compound & case & method & remark & 0 K thermochemical threshold energy [eV] \\
\hline
gas-phase dissociative electron attachment e⁻ + pyrrolidine → NC4H8 + H⁻ & - & ωB97M-V//ωB97X-D3(BJ) & not checked against measurements & 3.06 \\
e + WHCl₃ → Cl + WHCl₂+ + 2e (dissociative ionization, gas phase) & - & PBE0-D3(BJ)//ωB97X-D3(BJ) & not checked against measurements & 12.41 \\
gas-phase ion-pair formation e⁻ + Ir(MeCp)(C2H4)2 → Ir(C2H4)2⁺ + MeCp⁻ + e⁻ & - & ωB97M-V//ωB97X-D3(BJ) & not checked against measurements; a ground state's spin is unsure & 9.72 \\
e + GeI₂ → I + GeI+ + 2e (dissociative ionization, gas phase) & - & ωB97M-V//ωB97X-D3(BJ) & not checked against measurements & 9.76 \\
gas-phase ion-pair formation e⁻ + HfCpH → HfH⁺ + Cp⁻ + e⁻ & - & r2SCAN-D4//ωB97X-D3(BJ) & not checked against measurements; a ground state's spin is unsure; a structure keeps a stray imaginary mode & 9.64 \\
gas-phase dissociative ionization e⁻ + RuCpCl(CO)2 → RuCpCl(CO) + CO⁺ + 2 e⁻ & - & r2SCAN-D4//ωB97X-D3(BJ) & not checked against measurements & 15.61 \\
gas-phase ion-pair dissociation e⁻ + MoO₂F → MoO₂⁺ + F⁻ + e⁻ & - & CCSD(T)//ωB97X-D3(BJ) & not checked against measurements; some of this molecule's thresholds have a large triples correction & 11.03 \\
gas-phase dissociative electron attachment e⁻ + PO(OMe) → PO⁻ + OCH3 & - & r2SCAN-D4//ωB97X-D3(BJ) & not checked against measurements & 2.80 \\
gas-phase ion-pair formation e⁻ + IrCp(CO)(NH3) → IrCp(NH3)⁻ (rearranged) + CO⁺ + e⁻ & - & ωB97M-V//ωB97X-D3(BJ) & not checked against measurements & 16.76 \\
the gas-phase ion-pair formation e⁻ + IrMe(CO)2 → Ir(CO)2⁻ + CH3⁺ + e⁻ & - & CCSD(T)//ωB97X-D3(BJ) & not checked against measurements & 10.02 \\
the gas-phase ion-pair formation e⁻ + WF5(OH) → WF5⁺ + OH⁻ + e⁻ & - & PBE0-D3(BJ)//ωB97X-D3(BJ) & not checked against measurements & 11.49 \\
the gas-phase dissociative ionization e⁻ + GeH2(CF3) → GeH2 + CF3⁺ + 2 e⁻ & - & CCSD(T)//ωB97X-D3(BJ) & not checked against measurements & 11.13 \\
gas-phase dissociative electron attachment e⁻ + Re(O)Me → ReMe + O⁻ & - & PBE0-D3(BJ)//ωB97X-D3(BJ) & not checked against measurements; includes a large, rough spin-orbit shift & 5.05 \\
dissociation of an isolated GeFBr₃ molecule into GeBr₃ and F⁻ upon capture of a free electron & - & r2SCAN-D4//ωB97X-D3(BJ) & not checked against measurements & 1.56 \\
electron-attachment-induced fragmentation of vapor-phase CuO₂ into CuO⁻ and neutral O & - & r2SCAN-D4//ωB97X-D3(BJ) & not checked against measurements; the double hybrid and the other functionals disagree; a ground state's spin is unsure & 1.59 \\
neutral loss of OCH₃ on electron ionization of gaseous CHF₂OCH₃ (products: CHF₂⁺ + OCH₃ + 2 e⁻) & parent molecule: difluoromethyl methyl ether & ωB97M-V//ωB97X-D3(BJ) & - & 12.87 \\